formula & space group & system & functional & remark & magnetic moment [μB per atom] \\
\hline
LaBiFe2O6 & R3 & - & revTPSS & - & 0.0 \\
Ru$_{3}$HgC & Pm$\bar{3}$m & uniaxial [110] strain of -2% & r²SCAN & doubtful & 0.4 \\
VTiNbO$_{6}$ & Cm & -1.5% isotropic strain within the (001) plane & r²SCAN & - & 0.2 \\
FeCoPdIr & Pmmm & - & GGA-PBE & - & 1.3 \\